Calculations on monoclinic ordered SrNiRuSi<sub>1.5</sub>Ge<sub>0.5</sub> (C2) ((001)-plane biaxial strain: +0.75%) with HSE12s+SOC yield a N(E) within ~0.2 eV of E<sub>F</sub> of 0.242 states/eV per atom, an elastic strain energy of 1.188 meV per atom and a ⟨σ<sub>∥</sub>⟩ (tension positive) of 1.402 GPa.

Calculations on trigonal ordered MgSn<sub>2</sub>Se<sub>2.5</sub>Te<sub>0.5</sub> (P3m1) with LDA yield a formation energy from the elements of -0.6 eV/atom.

With r2SCAN, we obtain for CuBi2VO6 (C2/m) (on the lattice of CuBi2MnO6) (remark: doubtful: a control may not isolate what it is meant to, or may not be quite as described) a softest optical mode frequency at q = 0 (negative if unstable) of -56.57 cm-1.

With r2SCAN, we obtain for rhombohedral RbBrF<sub>2</sub> (R-3m) ((0001)-plane biaxial strain: -2.25%) a lattice strain Δd/d<sub>0</sub> of the (0001) planes of 3.077 %.

Calculations on tetragonal V<sub>3</sub>NbSc<sub>4</sub>Si<sub>4</sub> (I-42m) with MACE-MPA-0 (machine-learned potential) yield a formation energy from the elements of -0.6 eV/atom.

With PBEsol, we obtain for GaIn4P2As3 (Imm2) a formation energy from the elements of -0.2 eV/atom.

With r2SCAN, we obtain for tetragonal ordered Mg<sub>0.25</sub>Cd<sub>0.25</sub>Hg<sub>0.5</sub>Te (P-42m) a softest optical mode frequency at q = 0 (negative if unstable) of 14.61 cm-1, a lattice thermal conductivity (κ<sub>xx</sub> + κ<sub>yy</sub> + κ<sub>zz</sub>)/3 at room temperature of 1.050 W/(m·K), a κ<sub>lat</sub> ⊥ c at room temperature of 1.139 W/(m·K) and an average lattice thermal conductivity of the isotopically pure crystal at room temperature of 1.053 W/(m·K).

With MACE-MPA-0 (machine-learned potential), we obtain for rhombohedral Al<sub>4</sub>InN<sub>3</sub>As<sub>2</sub> (R3m) a formation energy from the elements of -0.6 eV/atom.

With GAM, we obtain for cubic NiSi<sub>2</sub> (Fm-3m) ((111)-plane biaxial strain: +1.2%) an ab-plane ρ × λ of 11.81 10⁻¹⁶ Ω m² and a ρ<sub>0λ</sub> along c of 12.94 10⁻¹⁶ Ω m².

With r²SCAN+rVV10, we obtain for In2Ga2PSb3 (P3m1) (-1.6% uniaxial strain along [0001]) a volume per atom of 29 Å3/atom.

With r2SCAN, we obtain for rhombohedral ordered Cd<sub>0.4</sub>Zn<sub>0.6</sub>S<sub>0.8</sub>Se<sub>0.2</sub> (R3m) a harmonic mean of the directional hole effective masses of 0.417 m_e.

Calculations on rhombohedral InYS<sub>2</sub> (R-3m) with r2SCAN yield a volume per atom of 26 Å3/atom.

Calculations on monoclinic ordered Mg<sub>0.2</sub>Zn<sub>0.8</sub>Se<sub>0.6</sub>Te<sub>0.4</sub> (Cm) ((001)-plane biaxial strain: +1%) with PBEsol (remark: without LO-TO splitting) yield an ω<sub>max</sub>(Γ) of 286 cm-1.

With r2SCAN, we obtain for tetragonal PdTa (P4/nmm) (+1.6% uniaxial deformation along [100]) (remark: without LO-TO splitting) an ω<sub>max</sub>(Γ) of 195 cm-1.

Calculations on hexagonal ZnBaGe (P6<sub>3</sub>/mmc) (+2.4% biaxial strain in (0001), no Poisson relaxation) with HSE06 yield a softest optical mode frequency at q = 0 (negative if unstable) of 61.84 cm-1.

With HSE06+D3(BJ), we obtain for monoclinic SnZrTe<sub>4</sub> (P2/m) a softest optical mode frequency at q = 0 (negative if unstable) of 29.40 cm-1.

Calculations on hexagonal CdRbSb (P6<sub>3</sub>/mmc) with PBEsol+D3(BJ) yield a volume per atom of 33 Å3/atom.

Calculations on 2H-CuAlO2 (P63/mmc) with PET-OMAD-S (machine-learned potential) yield a lattice thermal conductivity (κ<sub>xx</sub> + κ<sub>yy</sub> + κ<sub>zz</sub>)/3 at room temperature of 47.49 W/(m·K), a κ<sub>lat</sub> ⊥ c at room temperature of 47.08 W/(m·K), a κ<sub>L</sub>,c(300 K) of 48.31 W/(m·K) and an average lattice thermal conductivity of the isotopically pure crystal at room temperature of 47.99 W/(m·K). In experiments on CuAlO2 (delafossite, R-3m), the thermal conductivity is 3.5 W/(m K) (298 K) and the thermal conductivity is 3.5 W/(m K) (298 K, bulk material).

With PET-OMat-S (machine-learned potential), we obtain for rhombohedral ZnNiAgLa (R3m) a G<sub>VRH</sub> of 22.47 GPa, a Young's modulus (Voigt–Reuss–Hill average) of 60.86 GPa, a C11 of 107.7 GPa, a C12 of 61.91 GPa, a C13 of 50.19 GPa and a C33 of 90.82 GPa.

Calculations on tetragonal Ga<sub>2</sub>CoSe<sub>4</sub> (I-42m) ((001)-plane biaxial strain: +0.75%) with HISS yield a maximum spin magnetic moment on a single atom of 2.643 μ_B, an elastic strain energy of 0.749 meV per atom and a ⟨σ<sub>∥</sub>⟩ (tension positive) of 0.670 GPa.

With PBEsol, we obtain for Mg2ZnCdTe4 (Pm) (+1.2% biaxial strain in the (001) plane) a softest optical mode frequency at q = 0 (negative if unstable) of 32.79 cm-1, a mean clamped-ion dielectric constant of 7.017 and a n<sub>avg</sub> (long-wavelength limit, mean over directions) of 2.649.

With PBEsol, we obtain for tetragonal In<sub>2</sub>Ni<sub>4</sub>Co<sub>2</sub>BC (I4/mmm) a volume per atom of 11 Å3/atom.

Calculations on CaCu2P (I-4m2) with HISS yield a softest optical mode frequency at q = 0 (negative if unstable) of 98.15 cm-1.

Calculations on orthorhombic AlRu<sub>3</sub>Sc<sub>2</sub> (Cmmm) with OFR2 yield a N(E) within ~0.2 eV of E<sub>F</sub> of 0.881 states/eV per atom.